First-principles data

Compound & Space group & Theory & Result \\
\hline
Ge1 Pa1 Te1 & P4/nmm & r2SCAN+D4 & V/N 25.3 Å^3/atom \\
LiAl2C2 & P-3m1 & GGA-PBEsol & heat of formation 0.14 eV/atom \\